Computed values

Within r2SCAN shifted to the HSE06 gap, ordered BeTe0.5S0.5 (I-42d) is found to have a direct optical absorption onset E_onset at 1 μm⁻¹ of 4.13 eV, a theoretical absorption onset relative to the band gap of 1.14 eV, a direct optical absorption onset E_onset at 10 μm⁻¹ of 4.72 eV, a 589 nm absorption coefficient due to k-conserving transitions of 0.00 per μm and a η_max of an ideal 0.5 μm thick solar cell (direct transitions only) of 0.1 %.

Within DFT-r2SCAN, AlMgSc6 (P4/mmm) is found to have an average volume of scandium atoms by Bader partitioning of 19.6 Å3, an average volume of magnesium atoms by Bader partitioning of 29.9 Å3 and an average volume of aluminum atoms by Bader partitioning of 37.8 Å3.

Within r2SCAN+rVV10, Ge3F8 (P21/c) is found to have an electron effective mass at 28° from c* of 0.60 m_e, a m_e* along b of 1.1 m_e and an electron effective mass m_e* at 28° from a of 2.3 m_e.

Within r2SCAN+rVV10, C15H7BBr4F2N2 (C2/c) is found to have a N quadrupolar coupling constant C_Q (absolute value) of 2.23 MHz, a highest NQR transition frequency for N of 1.99 MHz, a principal component of the electric field gradient at the fluorine site of 14.9 ×10²¹ V/m² and an asymmetry parameter of the electric field gradient at F of 0.06.

Within DFT-r2SCAN, RhIn2Sn (Cmcm) is found to have a reflectivity for light of wavelength 450 nm of 58 %, a reflectivity for light of wavelength 550 nm of 62 %, a reflectivity for light of wavelength 633 nm of 60 % and a reflectivity for light of wavelength 650 nm of 60 %.

Within r2SCAN+U, CoBiTlF6 (P3) is found to have a 300 K effective density of valence-band states N_V of 5e+20 per cm³, a ΔE to next VB (same spin) of 0.02 eV and an energy offset to the valence-band maximum of the other spin channel of 0.26 eV.

Within r2SCAN+rVV10, Ca4P (Pm-3m) is found to have an average volume of calcium atoms by Bader partitioning of 33.9 Å3 and an average volume of phosphorus atoms by Bader partitioning of 45.4 Å3.

Within DFT-r2SCAN, NiDyGe2 (Cmcm) (remark: metallic, and in good metals electrons carry most of the heat) is found to have a ratio of bulk modulus to shear modulus of 2.46, a longitudinal sound velocity of 4.45 km/s, a S-wave velocity V_S of 2.29 km/s, an average sound velocity of 2.56 km/s, a characteristic Debye temperature Θ of 294 K and a minimum lattice contribution to the thermal conductivity of 0.75 W m-1 K-1.

Al4Au3RuLa2 (P-4m2) was studied in DFT-r2SCAN, where its ρλ figure of merit along the worst transport axis equals 44.2 ×10⁻¹⁶ Ω m².

Within DFT-r2SCAN, Co2BaP2 (I4/mmm) is found to have a d_NN(Co–P) of 2.20 angstrom and a d_NN(Ba–P) of 3.35 angstrom.

Within DFT-r2SCAN, Zn6Ni6La (Immm) is found to have a ρλ figure of merit along the worst transport axis of 26.3 ×10⁻¹⁶ Ω m².

InAsO3 (R3m) was studied in DFT-r2SCAN, where its ratio of bulk modulus to shear modulus equals 3.54, its longitudinal sound velocity equals 4.91 km/s, its S-wave velocity V_S equals 2.23 km/s, its average sound velocity equals 2.51 km/s, its characteristic Debye temperature Θ equals 299 K and its minimum lattice contribution to the thermal conductivity equals 0.84 W m-1 K-1.